Computed values

ZnGeAsP (space group I2$_1$2$_1$2$_1$, #24) was studied in HSE06, where its atomic volume equals 21.4 Å^3/atom.
Within r2SCAN, from the Fermi surface, Pt4Si (space group P4/nmm) is found to have a mean plasma frequency of 5.30 eV.
Within r2SCAN+rVV10, averaged at 300 K, BaPb$_4$Se$_5$ (space group I4/m, #87) is found to have a mean hole effective mass m$_h$* of 0.46 m0.
Sc$_2$W$_2$AlC$_2$N (space group P6$_3$/mmc, #194) was studied in r2SCAN, where its smallest principal plasma frequency equals 1.05 eV, its intraband plasma frequency maximised over crystal directions equals 1.60 eV, its ρλ product equals 45.5 10⁻¹⁶ Ω m², its ρλ along the best axis equals 37.2 10⁻¹⁶ Ω m², its worst-axis ρλ product equals 82.9 10⁻¹⁶ Ω m² and its √⟨v_F²⟩ equals 1.73 10⁵ m/s.
Ba2Zn3Se (space group R-3m) was studied in r2SCAN+rVV10, where its formation energy equals -0.84 eV atom⁻¹.
Within the Bethe-Salpeter equation (on r2SCAN's bands), AsPS$_4$ (space group C222$_1$, #20) is found to have a S$_1$ exciton binding energy (BSE) of 0.324 eV, an energy spacing from the lowest singlet exciton (S$_1$) to the first nondark one of 0.000 meV and a singlet–triplet energy gap ΔE$_{ST}$ of 111.2 meV.
Cu2ZnHfTe4 (space group P-42m) was studied in PBE, where its high-frequency dielectric constant ε$_∞$ equals 8.36, its lowest zone-center optical phonon frequency equals 56 1/cm, its ω$_{max}$(Γ) with LO–TO splitting equals 206 1/cm and its reciprocal effective permittivity for polarons (1/ε∞ − 1/ε0) equals 0.0121.
Rb$_2$ZnGeO$_4$ (space group Pc, #7) was studied in r2SCAN, where its net magnetic moment μ equals 0.00 Bohr magnetons per atom.
Within r2SCAN, for the best-conducting or the mean polarisation, KBaCu$_2$As$_2$ (space group P$\bar{3}$m1, #164) (wavelength: 633, thickness: 10) is found to have a threshold energy for interband transitions to give ε″ = 1 (most conductive or averaged polarisation) of 0.49 eV.
LaAgAl$_2$ (space group R$\bar{3}$m, #166) was studied in linear response in PBEsol, where its electron-phonon coupling constant λ equals 0.58.
antiperovskite Sr$_3$SbN (space group Pm$\bar{3}$m, #221) was studied in r2SCAN+rVV10, where its formation energy equals -1.17 eV atom⁻¹.
Within r2SCAN+rVV10, BeScBr (space group P$\bar{3}$m1, #164) is found to have a formation energy ΔE$_{cp}$ relative to the most competing phases of 29 meV/atom and a DOS at the Fermi level of 0.57 per eV per atom.
Within DD-RSH-CAM with spin-orbit coupling, omeiite (OsAs$_2$) (space group Pnnm, #58) is found to have a calculated DD-RSH-CAM minimum direct gap minus fundamental gap of 0.28 eV.
TiNb$_2$Re (space group F$\bar{4}$3m, #216) was studied in r2SCAN, where its transport spin polarization (negative if minority spins dominate) equals 0.0 %, its smallest principal plasma frequency equals 7.15 eV, its intraband plasma frequency maximised over crystal directions equals 7.15 eV, its ρλ product equals 5.6 10⁻¹⁶ Ω m², its ρλ along the best axis equals 5.6 10⁻¹⁶ Ω m² and its worst-axis ρλ product equals 5.6 10⁻¹⁶ Ω m².
LiBaBiTe (space group I4/mmm) was studied in r2SCAN+rVV10, where its atomic volume equals 31.7 Å^3/atom.
BaTb$_2$CoO$_5$ (space group Immm, #71) was studied in r2SCAN, where its formation energy equals -3.06 eV atom⁻¹.